{"compound": "α-cristobalite SiO₂ (101) with silanol number αOH = 4.9 nm⁻² (single silanols)", "system": "Te atom (in C3H9ClSbSiTe; bonded to Si and Sb) of the adsorbed product of the step O-SbCl2* + Te(SiMe3)2 → O-SbCl(Te(SiMe3))* + SiMe3Cl (earlier: SbCl3 binds at O-H and loses Cl as HCl), coverage 0.61 per nm²", "method": "HSE06 ΔSCF on r2SCAN+rVV10 geometries", "remark": "not checked against measurements; the product may have lower forms; less sure, as electrons probably drifted into a level that the hole pulls down", "core-level Te 3d5/2 binding-energy shift (relative to Te bonded to 2 Si in gaseous Te(SiMe3)2) [eV]": 0.04}